Computed values

r²SCAN+rVV10 run on methylated amorphous SiO2 (a model of SiOCH), with 2.8 Si-CH3 and 1.4 OH per nm², inhibitor layer of benzoic acid (bound by PhCOOH + OH* → C7H5O2* + H2O), 1.45 nm² cell (remark: this method missed its lab check on layers' densities and losses; another form might fill its gaps; one patch of a glass that a learned potential made; the slab may have a lower form; this layer may not form) finished: full-layer coverage, until sites run out or further molecules gain over 0.6 eV less than the first = 0.7 molecules per nm²
optB88-vdW//r²SCAN+rVV10 run on amorphous Al2O3 surface with an OH density of 7.2 nm⁻², inhibitor layer of hexamethyldisilazane (bound by SiMe3(NHSiMe3) + H* → SiC3H9* + SiC3H11N), 1.11 nm² cell (remark: r2SCAN+rVV10 missed its lab check on layers' densities and losses; one patch of a glass that a learned potential made; the slab has a lower form; this layer may not form) finished: full-layer coverage, until sites run out or further molecules gain over 0.5 eV less than the first = 2.7 molecules per nm²